Simulation summary

Cd3Mg3S2Se4 (space group P3m1) by PET-OMat-S (machine-learned potential) => VRH shear modulus G 16.42 GPa, Young's modulus E in the Hill approximation 44.15 GPa, c11 70.83 GPa, c12 39.11 GPa, c13 33.23 GPa, c33 73.39 GPa
TiIrRhPt (space group Pmmm), -1.5% [100] uniaxial strain by SCAN => density of electronic states g(E) within roughly 0.2 eV on either side of the Fermi level 0.369 states/eV per atom, mean Fermi speed 6.029 10⁵ m/s